Fm-3m CaF2(111) on F-43m AlP(111)B, fit 3 | r2SCAN+rVV10 with HSE06 band edges | VBO (film − the substrate) -4.52 eV | CBO (film − the substrate) 2.71 eV
fcc Pt (100) deposited on tetragonal SrHCl (001) | r2SCAN+rVV10 (remark: this method failed a lab check: work of separation) | work per unit area to separate the interface into two free surfaces 0.670 J/m^2
cubic KBr (100)/tetragonal Li2CN2 (101) heterojunction | r2SCAN+rVV10 with HSE06 band edges | VBO (film − the substrate) -1.48 eV | CBO (film − the substrate) -0.878 eV
Pd4P (space group Cmmm) | r2SCAN | total magnetic moment per atom 0.00 μB per atom
Fm-3m Co(111) on Fm-3m MgO(100) | r2SCAN+rVV10 with HSE06 band edges (remark: this method failed a lab check: a barrier's change between two metals on one substrate) | n-type Schottky barrier height 3.71 eV | p-type Schottky barrier height 2.98 eV
TiNBr on HgI2 | r2SCAN+rVV10 | interlayer binding energy 8.41 meV/Å^2 | d_interlayer 3.62 Å | dipole-induced potential step at the interface -0.0103 eV
rutile IrO2 (100)/hexagonal NaO (10-10) interface | r2SCAN+rVV10 with HSE06 band edges (remark: this method failed a lab check: a barrier's change between two metals on one substrate) | n-type Schottky barrier height 1.69 eV | p-type Schottky barrier height 2.29 eV
RhVO4 (space group I41md) | r2SCAN | volume 10.1 Å³/atom
C2/m Pt3Si(10-1) on F-43m ZnS(110) | r2SCAN+rVV10 with HSE06 band edges (remark: this method failed a lab check: a barrier's change between two metals on one substrate) | n-type Schottky barrier height 1.85 eV | p-type Schottky barrier height 1.55 eV
hexagonal AlW2Ti2ZrC4 (space group P6_3/mmc, no. 194), (20-23) surface plane | r2SCAN | surface energy γ 2.46 J/m^2
rhombohedral Ta4CaN3 (space group R-3m, no. 166) | r2SCAN | bulk elastic modulus 245 GPa
Fm-3m CaS(100) on Amm2 KNbO3(100) | r2SCAN+rVV10 | work per unit area to separate the interface into two free surfaces 0.453 J/m^2 | smallest cross-interface atomic separation 2.51 Å | interfacial dipole shift 1.77 eV
F-43m ZnS(110) on Immm K2PtS2(011) | r2SCAN+rVV10 with HSE06 band edges | VBO (film − the substrate) -1.33 eV | CBO (film − the substrate) -0.329 eV
Hf on amorphous HfO2 | r2SCAN (remark: a learned potential made the glass; this method failed a lab check: effective work function on HfO₂) | metal gate effective work function 3.45 eV
cubic RbMnF3 (100) deposited on orthorhombic BaTiO3 (100) | r2SCAN+rVV10 | work per unit area to separate the interface into two free surfaces 1.64 J/m^2 | smallest cross-interface atomic separation 2.08 Å | interfacial dipole shift 2.27 eV
trigonal AlNa4Si7ON11 (space group P3_1, no. 144) | r2SCAN | total magnetic moment per atom 0.00 μB per atom
hexagonal GaS (0001)/rhombohedral In6WO12 (12-3-1) heterojunction, fit 2 | r2SCAN+rVV10 with HSE06 band edges | VBO (film − the substrate) 1.60 eV | CBO (film − the substrate) 0.158 eV
Bi2Re3O12 (space group I4/mmm) | r2SCAN | formation energy from the elements -1.65 eV/atom
trigonal HfS2 (0001) deposited on monoclinic AlNbO4 (20-1), fit 3 | r2SCAN+rVV10 | work per unit area to separate the interface into two free surfaces 0.180 J/m^2 | smallest cross-interface atomic separation 2.82 Å | interfacial dipole shift -0.227 eV
fcc Pt (111) deposited on orthorhombic CaNb2O4 (010) | r2SCAN+rVV10 (remark: this method failed a lab check: work of separation) | work per unit area to separate the interface into two free surfaces 1.69 J/m^2
tetragonal BiOI (001) deposited on cubic BaSnO3 (100) | r2SCAN+rVV10 | work per unit area to separate the interface into two free surfaces 0.382 J/m^2 | smallest cross-interface atomic separation 3.24 Å | interfacial dipole shift -0.754 eV
trigonal BeF2 (10-11) deposited on hexagonal BeO (11-20) | r2SCAN+rVV10 | work per unit area to separate the interface into two free surfaces 1.05 J/m^2 | smallest cross-interface atomic separation 1.59 Å | interfacial dipole shift -0.0801 eV
cubic Dy2O3 (110) deposited on tetragonal HfO2 (100) | r2SCAN+rVV10 | work per unit area to separate the interface into two free surfaces 3.25 J/m^2 | smallest cross-interface atomic separation 2.08 Å | interfacial dipole shift -1.21 eV
I41/amd Mo2N(001) on P63mc AlN(10-10) | r2SCAN+rVV10 | smallest cross-interface atomic separation 2.13 Å | interfacial dipole shift -0.330 eV